Within r2SCAN+rVV10, rutile TiO2 with 2 Al for Ti and 1 O vacancy in 8 formula units (lowest arrangement found, (101) film strained 50% of the way to the lattice of IrO2, space group P1, the ideal rutile cell's axes) (remark: this method missed its lab check; r2SCAN+rVV10 missed a lab check of how strain shifts anatase's soft mode; undoped rutile TiO2 comes out much too soft) is found to have a soft TO mode frequency for E ∥ a of 275 cm^-1, a soft phonon frequency for polarization along b of 275 cm^-1, a soft-mode frequency ω_s in the c direction of 131 cm^-1, a fractional soft-mode contribution to ε_ion along a of 0.15, a soft-mode fraction of the ionic dielectric constant along b of 0.15 and a c-axis soft-mode contribution normalized to the c-axis ionic dielectric constant of 0.24.
One triplet O2 molecule in porous organosilicate glass (SiCOH) with a CH3:Si ratio of 2:3 (Si27C18O45H54 model) (at one cell's bottleneck, centred 3 Å from the nearest atom of the undisturbed glass, closest contact O to H 2.84 Å) was studied in rev-vdW-DF2 on r2SCAN+rVV10 geometries (remark: not checked against measurements; the glass is a bond-switching model; the search can miss sites where the gas takes an electron or reacts; a lower path may be missing; the top is approximate, as no saddle converged), where its bottleneck energy of the easiest permeation path through the glass, relative to the permeant in vacuum equals -0.12 eV and its E_TS − E_min for diffusion (TS: highest point of the easiest path through the glass, min: lowest-energy site) equals 0.04 eV.
the gas-phase reaction Sc(Me-amd)Cp2 → Sc(Me-amd)Cp + Cp (Me-amd: N,N'-dimethylacetamidinate) was studied in r2SCAN+rVV10//PBE0-D3(BJ) (remark: not checked against measurements), where its molar reaction enthalpy at 298 K equals 394.7 kJ/mol.
Mo(CO)6 adsorbed on pristine Mo(110) (1.12 nm² cell) was studied in transition-state theory on optB88-vdW//r2SCAN+rVV10 (remark: not checked against measurements; the adsorbed molecule has a nearly broken bond), where its activation energy for molecular desorption from the Arrhenius equation at 250 °C equals 4.55 eV, its log10 k_des (k_des in s⁻¹) for desorption of the intact molecule at 150 °C equals -34.3, its log10 k_des (k_des in s⁻¹) for desorption of the intact molecule at 250 °C equals -23.9, its log10 k_des (k_des in s⁻¹) for desorption of the intact molecule at 350 °C equals -16.9 and its log10 k_des (k_des in s⁻¹) for desorption of the intact molecule at 450 °C equals -11.8.
cyclo[C(CH2CH3)(SiCl2)CHCHCHCH]* → cyclo[C(CH2CH3)(SiCl)CHCHCHCH]* + Cl* on the Si-terminated (111) surface of NiSi2 was studied in rev-vdW-DF2 (remark: this method missed its lab check), where its energy barrier for the surface reaction from the adsorbed initial state equals 0.74 eV.
The reaction Hf(OtBu)4 → Hf(OtBu)3* + OtBu* (Hf(OtBu)4 = tetrakis(tert-butoxo)hafnium) at a full inhibitor layer of bis(dimethylamino)dimethylsilane (bound by SiMe2(NMe2)2 → SiC6H17N2* + ½ H2; 1.9 per nm²), less one molecule per cell, on bare Ru(0001) (1.57 nm² cell) was studied in r2SCAN+rVV10 (remark: not checked against measurements), where its E_TS relative to the separated reactants equals 1.47 eV, its surface reaction barrier starting from the adsorbed state equals 2.91 eV and its change in transition-state energy on inhibition, inhibited minus uninhibited, most favourable site on each surface equals 3.91 eV.
the reaction SiHN(C(CH3)(NCH(CH3)2))(CH(CH3)2)* → iPr-amd* + SiH* on Ni/Si-terminated NiSi(111) (iPr-amd: N,N'-diisopropylacetamidinate) was studied in rev-vdW-DF2 (remark: this method missed its lab check; the surface itself rearranges; the saddle has no imaginary mode on a rigid slab), where its energy barrier for the surface reaction from the adsorbed initial state equals 0.47 eV.
The band of the O-H stretch of hydrogen-bonded OH bonded to Si (the lower in wavenumber of 2 such; 7 modes per cell) on α-quartz SiO2(0001) with 9.7 geminal silanols per nm² (1.4 nm² cell) was studied in r2SCAN+rVV10 (remark: such values missed their lab check in r2SCAN+rVV10), where its intensity-weighted ⟨ν̃_harm⟩ equals 3401 cm^-1 and its harmonic wavenumber with deuterium substituted for hydrogen equals 2484 cm^-1.